According to ωB97X-D3(BJ), gaseous LaH(NHMe)2 (name: hydridobis(methylamido)lanthanum) has a La partial atomic charge (Hirshfeld) of 0.85 e, a Hirshfeld atomic charge of the terminal H on the La centre of -0.31 e and a Hirshfeld charge on each methylamido ligand of -0.27 e.
At the ωB97X-D3(BJ) level, gaseous LaCl2I (name: dichloroiodolanthanum) shows a La partial atomic charge (Hirshfeld) of 0.90 e, a partial charge per Cl atom (Hirshfeld) of -0.32 e and an I partial atomic charge (Hirshfeld) of -0.26 e.
According to ωB97X-D3(BJ), gaseous LaI3⁻ (doublet, anion of: lanthanum triiodide) has a La partial atomic charge (Hirshfeld) of 0.18 e, a partial charge per I atom (Hirshfeld) of -0.39 e, a La Hirshfeld spin population of 0.92 and an integrated spin density on each I atom (Hirshfeld partitioning) of 0.03.
According to ωB97X-D3(BJ), gaseous LaCl2(OiPr)⁻ (doublet, anion of: dichloro(isopropoxo)lanthanum) has a La partial atomic charge (Hirshfeld) of 0.25 e, a partial charge per Cl atom (Hirshfeld) of -0.43 e, a Hirshfeld partial charge of the isopropoxo ligand of -0.39 e, a La Hirshfeld spin population of 0.95, an integrated spin density on each Cl atom (Hirshfeld partitioning) of 0.01 and a spin population on the O-i-Pr fragment from Hirshfeld analysis of 0.02.
At the ωB97X-D3(BJ) level, gaseous LaI2⁻ (singlet, anion of: lanthanum diiodide) shows a La partial atomic charge (Hirshfeld) of -0.16 e and a partial charge per I atom (Hirshfeld) of -0.42 e.
At the ωB97X-D3(BJ) level, gaseous LaCp3⁺ (doublet, cation of: tris(cyclopentadienyl)lanthanum) shows a La partial atomic charge (Hirshfeld) of 0.65 e, a least positive Hirshfeld charge on one cyclopentadienyl ligand of -0.01 e, a most positive Hirshfeld charge on one cyclopentadienyl ligand of 0.37 e, a La Hirshfeld spin population of 0.00, a lowest Hirshfeld spin population on one cyclopentadienyl ligand of 0.11 and a highest Hirshfeld spin population on one cyclopentadienyl ligand of 0.77.
At the ωB97X-D3(BJ) level, gaseous LaI2 (name: lanthanum diiodide) shows a La partial atomic charge (Hirshfeld) of 0.51 e, a partial charge per I atom (Hirshfeld) of -0.26 e, a La Hirshfeld spin population of 0.95 and an integrated spin density on each I atom (Hirshfeld partitioning) of 0.03.
At the ωB97X-D3(BJ) level, gaseous LaCp3⁻ (doublet, anion of: tris(cyclopentadienyl)lanthanum) shows a La partial atomic charge (Hirshfeld) of 0.42 e, a Hirshfeld charge per Cp ligand of -0.47 e, a La Hirshfeld spin population of 0.63 and a Hirshfeld spin population on each cyclopentadienyl ligand of 0.12.
At the ωB97X-D3(BJ) level, gaseous LaHCl2⁺ (doublet, cation of: dichlorohydridolanthanum) shows a La partial atomic charge (Hirshfeld) of 1.25 e, a H partial atomic charge (Hirshfeld) of 0.15 e, a partial charge per Cl atom (Hirshfeld) of -0.20 e, a La Hirshfeld spin population of 0.16, a H Hirshfeld spin population of 0.84 and an integrated spin density on each Cl atom (Hirshfeld partitioning) of 0.00.
According to ωB97X-D3(BJ), gaseous LaCp2 (name: bis(cyclopentadienyl)lanthanum) has a La partial atomic charge (Hirshfeld) of 0.47 e, a Hirshfeld charge per Cp ligand of -0.24 e, a La Hirshfeld spin population of 0.80 and a Hirshfeld spin population on each cyclopentadienyl ligand of 0.10.
According to ωB97X-D3(BJ), gaseous LaMe3 (name: trimethyllanthanum) has a La partial atomic charge (Hirshfeld) of 0.97 e and a charge per CH3 ligand (Hirshfeld) of -0.32 e.